Calculations on a free-standing (111) slab of monoclinic (P21/c) HfO2 with 6 cation layers (bare, doped with 2 N for O and 1 O vacancy per 49 Å² cell, dopants in the second cation layer) with r²SCAN+rVV10 (remark: not checked against measurements; includes a lasting rearrangement of the host; includes a move of the O vacancy to the surface) yield an energy to dissolve nitrogen, consuming NH3 and producing H2O of 3.015 eV per N and a Δ(E_vac,near − E_vac,far) on doping (faces near to and far from the dopants) of -0.78 eV.

With r²SCAN+rVV10, we obtain for a free-standing (110) film of 6 cation layers cut from rutile (P42/mnm) GeO2 (2×1 cell, bare, doped with 2 N for O and 1 O vacancy per 36 Å² cell, dopants in the second cation layer) (remark: not checked against measurements) an energy to dissolve nitrogen, consuming NH3 and producing H2O of 2.433 eV per N and a Δ(E_vac,near − E_vac,far) on doping (faces near to and far from the dopants) of -1.67 eV.